With rev-vdW-DF2, we obtain for the band of the rock of CH3 bonded to In (mixed with the motion of the slab's own bonds; 4 modes per cell) at the reacting site after the step O-H* + InMe3 → O-InMe2* + CH4 on low-cristobalite SiO2(101) (single-silanol coverage: 4.9 nm⁻²) (A_cell = 1.6 nm²) (remark: such values missed their lab check in r2SCAN+rVV10; the product may have lower forms; less sure, as it couples to atoms that were held) an intensity-weighted ⟨ν̃_harm⟩ of 707 cm^-1.

Calculations on the band of the Ge-H stretch of GeH bonded to three Si (one mode per cell) at the reacting site after the step Cl* + H* → HCl(g) (with one atom from each of two neighbouring top atoms that aren't dimerised (SiH-Cl and GeH-H); each site atom also has an outer H) on Si(001)-2×1 with all other surface sites capped by H (A_cell = 2.4 nm²) with r²SCAN+rVV10 (remark: the product may have lower forms) yield a harmonic wavenumber of 2070 cm^-1, an anharmonic frequency (Morse estimate) of 1991 cm^-1 and a harmonic freq. (deuterated, H → D) of 1474 cm^-1.

With RPBE at r²SCAN's lattice, we obtain for a C substitutional on N paired with a C substitutional on Si in β-trisilicon tetranitride (space group P6_3/m) (charge 0, Cs symmetry, local vibrational mode: the highest of 3, in a phonon gap) (remark: its lab check passed, but had no case like this; may lie within the host's longitudinal optical band) a harmonic wavenumber of 789 cm^-1.

Calculations on the band of the symmetric Mo-F stretch of F bonded to Mo (mixed with the bend of OH bonded to two Al; one mode per cell) at the reacting site after the step O-MoF5* + H2O → O-MoF4(OH)* + HF (earlier: MoF6 binds at O-H and loses F as HF) on hydroxylated α-Al2O3(0001) slab bearing 15.3 bridging OH per square nanometer of surface (A_cell = 1.4 nm²) with rev-vdW-DF2 (remark: such values missed their lab check in r2SCAN+rVV10; the product may have lower forms; less sure, as it couples to atoms that were held) yield a harmonic wavenumber of 614 cm^-1.